Calculated properties

Task: estimate the PBEsol on r²SCAN geometries result for an Ag atom occupying an Ta site in amorphous Ta75Si25 (site-averaged) (remark: not checked against measurements; a learned potential made the glass; sites were chosen for an easy hop of the host's atom).
Answer: vacancy binding energy, Eb, with a neighbouring Ta vacancy (positive if attractive) 0.31 eV, activation barrier for a jump into an adjacent vacant Ta site 0.36 eV and vacancy-hop activation energy relative to Ta self-diffusion (migration barrier difference minus binding energy) -0.36 eV

Q: What does RPBE on r²SCAN geometries give for an Au atom occupying an Ta site in amorphous Ta50N32O18 (site-averaged) (remark: not checked against measurements; a learned potential made the glass; some hops differ from the host atom's; only 2 sites gave a value; sites were chosen for an easy hop of the host's atom)?
A: The vacancy binding energy, Eb, with a neighbouring Ta vacancy (positive if attractive) is -0.13 eV.

Q: What does DFT (r2SCAN) give for an W atom occupying an Ta site in amorphous TaB2 (site-averaged) (remark: not checked against measurements; a learned potential made the glass; sites were chosen for an easy hop of the host's atom)?
A: The vacancy binding energy, Eb, with a neighbouring Ta vacancy (positive if attractive) is -0.05 eV, the activation barrier for a jump into an adjacent vacant Ta site is 1.77 eV and the vacancy-hop activation energy relative to Ta self-diffusion (migration barrier difference minus binding energy) is -0.07 eV.